Simulation summary

ordered Cd$_{0.2}$Zn$_{0.8}$O (Imm2), arsenic incorporated on the oxygen sublattice (AsO) (next to 2 Cd and 2 Zn), 1 of 15 replaced / optB88-vdW / cell spin magnetic moment 0.996 μB / largest local spin magnetic moment μ$_{spin}$ 0.483 μB